Computed values

| Formula | Symmetry | System | Functional | Remark | Result |
|---|---|---|---|---|---|
| inverse Heusler Fe<sub>2</sub>CoGe(110) slab | - | 4.0 Å thick film | DFT (LDA) | - | highest spin magnetic moment among all atomic sites 2.552 Bohr magnetons |
| Ta3B2 | P4/mbm | (101) surface, 4.3 Å film | DFT (r2SCAN) | - | work function Φ 3.83 eV |
| KAuC<sub>2</sub>(110) slab | P4/mmm, no. 123 | 6.0 Å thick film | hybrid DFT (HSE06) | - | mean distance to the closest neighbouring atom 1.876 angstrom; geometric slab thickness excluding atomic radii 3.111 angstrom; minimum nearest-neighbour distance 1.236 angstrom |
| Ti<sub>4</sub>NbGe<sub>3</sub>(101) slab | I4/mcm, no. 140 | 11.3 Å thick film | rev-vdW-DF2 | doubtful: it includes the strain energy of another functional's geometry | surface energy γ 1.96 J m⁻² |